Calculated properties

Formula & Symmetry & System & Theory & Theoretical shear strength [GPa] & Shear strain at maximum shear stress [%] \\
\hline
Mg$_6$Ti$_8$N$_7$ & P$\bar{3}$m1 & plane: (0 0 1), along: 1 0 0 & PBEsol & 1.9 & 4 \\
inverse spinel NiAl$_2$O$_4$ & P4$_1$22 & plane: (0 0 1), along: 1 1 0 & r2SCAN & 31.5 & 24 \\